{"compound": "interface of β-In0.25Ga1.75O3 with β-Ga2O3 on β-AlIn0.25Ga0.75O3(−201)", "method": "a dielectric-dependent hybrid with spin–orbit coupling", "ΔEc (second layer relative to the first layer) [eV]": 0.0460, "calculated Eg(first layer) [eV]": 4.90, "calculated Eg(second layer) [eV]": 5.10}
{"compound": "KNbO3/LaScO3 on KNbO3(001)", "method": "a dielectric-dependent hybrid with spin–orbit coupling", "remark": "this method failed a lab check: barrier for electrons", "ΔEc (second layer relative to the first layer) [eV]": 3.20}
{"compound": "interface of Al0.125Ga0.875P with Al0.5Ga0.5P on GaP(001)", "method": "HSE06 with spin–orbit coupling", "ΔEc (second layer relative to the first layer) [eV]": -0.238, "ΔEv (first layer relative to the second layer) [eV]": 0.220, "calculated Eg(first layer) [eV]": 2.23, "calculated Eg(second layer) [eV]": 2.21}
{"compound": "In0.875Ga0.125P/InP on In0.875Ga0.125P(001)", "method": "HSE06 with spin–orbit coupling", "ΔEc (second layer relative to the first layer) [eV]": -0.0132, "ΔEv (first layer relative to the second layer) [eV]": -0.0327, "calculated Eg(first layer) [eV]": 1.45, "calculated Eg(second layer) [eV]": 1.40}
{"compound": "interface of indium arsenide with In0.5625Ga0.4375As on InP(001)", "method": "HSE06 with spin–orbit coupling", "ΔEc (second layer relative to the first layer) [eV]": 0.148, "ΔEv (first layer relative to the second layer) [eV]": 0.134, "calculated Eg(first layer) [eV]": 0.319, "calculated Eg(second layer) [eV]": 0.601}
{"compound": "In0.3125Al0.3125Ga0.375As0.75Sb0.25/AlAs0.125Sb0.875 on GaAs0.3125Sb0.6875(001)", "method": "HSE06 with spin–orbit coupling", "ΔEc (second layer relative to the first layer) [eV]": 0.562, "ΔEv (first layer relative to the second layer) [eV]": -0.126, "calculated Eg(first layer) [eV]": 0.876, "calculated Eg(second layer) [eV]": 1.31}
{"compound": "interface of zinc oxide with Mg0.3125Cd0.25Zn0.4375O on ZnO(0001)", "method": "HSE06 with spin–orbit coupling", "ΔEc (second layer relative to the first layer) [eV]": -0.180, "calculated Eg(first layer) [eV]": 2.47, "calculated Eg(second layer) [eV]": 2.48}
{"compound": "interface of Al0.75Ga0.25N with aluminum nitride on AlN(10−10)", "method": "HSE06 with spin–orbit coupling", "ΔEc (second layer relative to the first layer) [eV]": 0.396, "calculated Eg(first layer) [eV]": 4.99, "calculated Eg(second layer) [eV]": 5.64}
{"compound": "β-Al0.25In0.25Ga1.5O3/β-Al0.25Ga1.75O3 on β-Al0.5In0.25Ga1.25O3(−201)", "method": "a dielectric-dependent hybrid with spin–orbit coupling", "ΔEc (second layer relative to the first layer) [eV]": 0.0438, "calculated Eg(first layer) [eV]": 5.00, "calculated Eg(second layer) [eV]": 5.14}
{"compound": "In0.625Al0.375P/In0.3125Al0.6875P on In0.3125Al0.6875P(001)", "method": "HSE06 with spin–orbit coupling", "ΔEc (second layer relative to the first layer) [eV]": -0.154, "ΔEv (first layer relative to the second layer) [eV]": 0.245, "calculated Eg(first layer) [eV]": 2.10, "calculated Eg(second layer) [eV]": 2.19}
{"compound": "interface of germanium with Ge0.9375Sn0.0625 on Si0.1875Ge0.8125(110)", "method": "HSE06 with spin–orbit coupling", "ΔEc (second layer relative to the first layer) [eV]": -0.115, "ΔEv (first layer relative to the second layer) [eV]": -0.139, "calculated Eg(first layer) [eV]": 0.662, "calculated Eg(second layer) [eV]": 0.408}
{"compound": "Ge0.9375Sn0.0625/MgS0.125Se0.875 on In0.3125Ga0.6875As(110)", "method": "HSE06 with spin–orbit coupling", "remark": "this method failed a lab check: barrier for electrons", "ΔEc (second layer relative to the first layer) [eV]": 0.740}
{"compound": "β-Ga2O3/β-Al0.25Ga1.75O3 on β-Al0.75Ga1.25O3(010)", "method": "a dielectric-dependent hybrid with spin–orbit coupling", "ΔEc (second layer relative to the first layer) [eV]": 0.245, "calculated Eg(first layer) [eV]": 5.20, "calculated Eg(second layer) [eV]": 5.42}
{"compound": "interface of indium arsenide with In0.75Al0.25As0.9375Sb0.0625 on InAs(001)", "method": "HSE06 with spin–orbit coupling", "ΔEc (second layer relative to the first layer) [eV]": 0.313, "ΔEv (first layer relative to the second layer) [eV]": 0.00612, "calculated Eg(first layer) [eV]": 0.300, "calculated Eg(second layer) [eV]": 0.619}
{"compound": "interface of In0.5Ga0.5As with In0.625Al0.375As on InP(001)", "method": "HSE06 with spin–orbit coupling", "ΔEc (second layer relative to the first layer) [eV]": 0.335, "ΔEv (first layer relative to the second layer) [eV]": 0.162, "calculated Eg(first layer) [eV]": 0.652, "calculated Eg(second layer) [eV]": 1.15}
{"compound": "interface of lead metastannate with lanthanum lutetium oxide on SrZr0.25Sn0.75O3(001)", "method": "a dielectric-dependent hybrid with spin–orbit coupling", "remark": "this method failed a lab check: barrier for electrons", "ΔEc (second layer relative to the first layer) [eV]": 3.40}
{"compound": "interface of CdSe0.3125Te0.6875 with cadmium telluride on CdTe(001)", "method": "HSE06 with spin–orbit coupling", "ΔEc (second layer relative to the first layer) [eV]": 0.284, "ΔEv (first layer relative to the second layer) [eV]": -0.0761, "calculated Eg(first layer) [eV]": 1.06, "calculated Eg(second layer) [eV]": 1.27}
{"compound": "GaN/AlN on Al0.5Ga0.5N(10−10)", "method": "HSE06 with spin–orbit coupling", "ΔEc (second layer relative to the first layer) [eV]": 1.19, "calculated Eg(first layer) [eV]": 3.38, "calculated Eg(second layer) [eV]": 5.47, "experiment": "the interface of GaN with AlN: conduction band offset 2.1 eV (in size)"}
{"compound": "In0.875Ga0.125As/In0.75Ga0.25As on In0.75Al0.25As(001)", "method": "HSE06 with spin–orbit coupling", "ΔEc (second layer relative to the first layer) [eV]": 0.0231, "ΔEv (first layer relative to the second layer) [eV]": 0.0390, "calculated Eg(first layer) [eV]": 0.353, "calculated Eg(second layer) [eV]": 0.415}
{"compound": "interface of strontium titanate with CaZr0.5Ti0.5O3 on NaNbO3(001)", "method": "a dielectric-dependent hybrid with spin–orbit coupling", "remark": "this method failed a lab check: barrier for electrons", "ΔEc (second layer relative to the first layer) [eV]": 0.916}
{"compound": "GaP/GaAs on AlP(001)", "method": "HSE06 with spin–orbit coupling", "ΔEc (second layer relative to the first layer) [eV]": -0.00167, "ΔEv (first layer relative to the second layer) [eV]": -0.678, "calculated Eg(first layer) [eV]": 2.15, "calculated Eg(second layer) [eV]": 1.47}
{"compound": "interface of In0.5Ga0.5P with germanium on GaAs(110)", "method": "HSE06 with spin–orbit coupling", "remark": "this method failed a lab check: barrier for electrons", "ΔEc (second layer relative to the first layer) [eV]": -0.235}
{"compound": "interface of β-Al0.5In0.25Ga1.25O3 with β-Al1.5Ga0.5O3 on β-Al0.5Ga1.5O3(010)", "method": "a dielectric-dependent hybrid with spin–orbit coupling", "ΔEc (second layer relative to the first layer) [eV]": 1.31, "calculated Eg(first layer) [eV]": 5.21, "calculated Eg(second layer) [eV]": 6.78}
{"compound": "interface of In0.625Ga0.375As0.125P0.875 with In0.625Ga0.375P on In0.8125Ga0.1875P(001)", "method": "HSE06 with spin–orbit coupling", "ΔEc (second layer relative to the first layer) [eV]": 0.0732, "ΔEv (first layer relative to the second layer) [eV]": 0.0364, "calculated Eg(first layer) [eV]": 1.42, "calculated Eg(second layer) [eV]": 1.53}
{"compound": "interface of β-Al0.75In0.25GaO3 with β-Al0.25Ga1.75O3 on β-Ga2O3(−201)", "method": "a dielectric-dependent hybrid with spin–orbit coupling", "ΔEc (second layer relative to the first layer) [eV]": -0.373, "calculated Eg(first layer) [eV]": 5.53, "calculated Eg(second layer) [eV]": 5.25}
{"compound": "GaAs0.5Sb0.5/Al0.875Ga0.125As0.25Sb0.75 on AlAs0.25Sb0.75(001)", "method": "HSE06 with spin–orbit coupling", "ΔEc (second layer relative to the first layer) [eV]": 0.708, "ΔEv (first layer relative to the second layer) [eV]": 0.341, "calculated Eg(first layer) [eV]": 0.409, "calculated Eg(second layer) [eV]": 1.46}
{"compound": "interface of Al0.25Ga0.75As0.5625P0.375Sb0.0625 with In0.125Al0.6875Ga0.1875P on GaAs(001)", "method": "HSE06 with spin–orbit coupling", "ΔEc (second layer relative to the first layer) [eV]": -0.448, "ΔEv (first layer relative to the second layer) [eV]": 0.613, "calculated Eg(first layer) [eV]": 1.76, "calculated Eg(second layer) [eV]": 1.93}
{"compound": "ZnS0.3125Se0.1875Te0.5/GaAs on GaAs(110)", "method": "HSE06 with spin–orbit coupling", "remark": "this method failed a lab check: barrier for electrons", "ΔEc (second layer relative to the first layer) [eV]": -0.446}
{"compound": "interface of Cd0.9375Mg0.0625S with Hg0.375Mg0.625S on Hg0.625Mg0.375S(001)", "method": "HSE06 with spin–orbit coupling", "ΔEc (second layer relative to the first layer) [eV]": 0.107, "ΔEv (first layer relative to the second layer) [eV]": 0.0128, "calculated Eg(first layer) [eV]": 2.22, "calculated Eg(second layer) [eV]": 2.34}
{"compound": "interface of Al0.125Ga0.875As0.8125P0.1875 with In0.1875Ga0.8125As on GaAs(001)", "method": "HSE06 with spin–orbit coupling", "ΔEc (second layer relative to the first layer) [eV]": -0.355, "ΔEv (first layer relative to the second layer) [eV]": -0.207, "calculated Eg(first layer) [eV]": 1.60, "calculated Eg(second layer) [eV]": 1.03}
{"compound": "interface of In0.0625Al0.1875Ga0.75As with In0.4375Al0.5Ga0.0625As on In0.375Al0.625As(001)", "method": "HSE06 with spin–orbit coupling", "ΔEc (second layer relative to the first layer) [eV]": 0.129, "ΔEv (first layer relative to the second layer) [eV]": 0.263, "calculated Eg(first layer) [eV]": 1.08, "calculated Eg(second layer) [eV]": 1.47}
{"compound": "interface of Al0.1875Ga0.8125As with Al0.9375Ga0.0625As on GaAs(110)", "method": "HSE06 with spin–orbit coupling", "ΔEc (second layer relative to the first layer) [eV]": 0.000769, "ΔEv (first layer relative to the second layer) [eV]": 0.429, "calculated Eg(first layer) [eV]": 1.53, "calculated Eg(second layer) [eV]": 1.96}